Calculated properties

NbZn7Se8 (Cm), close pair by PBEsol => closest separation of the Nb atom pair 3.592 angstrom
Sc9NbGe6 (P-6), close pair by r²SCAN => closest separation of the Nb atom pair 2.701 angstrom